DFT results

## CdCuSb2 (Amm2)
PBEsol results
density of states within about 0.2 eV of the Fermi energy: 0.330 states/eV per atom
average Fermi velocity: 9.748 10⁵ m/s
Hill-averaged shear modulus G_H: 13.31 GPa
Young's modulus (Voigt–Reuss–Hill average): 36.03 GPa
intraband plasma frequency ω_p (isotropic average): 6.468 eV
direction-averaged ρλ: 13.30 10⁻¹⁶ Ω m²